DFT results

## SnNa2TeO6 (#182), neutral oxygen vacancy
DFT-r2SCAN results
vacancy formation energy of the most electronegative element: 3.36 eV
total magnetic moment change ΔM upon vacancy formation: 0.00 μ_B